First-principles data

PBEsol ΔSCF on r²SCAN+rVV10 geometries gives an Al atom (in C2H5Al; bonded to 2 C, and to 2 Ta of the surface) of reacted AlMe3 (split into C2H5Al (on Ta), H (on Ta) and CH3 (on Ta)) on pristine Ta(110) (adsorbate coverage of 0.81 per nm²) (remark: not checked against measurements; other products may be lower) a core-level Al 2p3/2 binding-energy shift (relative to Al bonded to 3 C in gaseous AlMe3, after adding the adsorbate-free surface's work function) of -2.02 eV.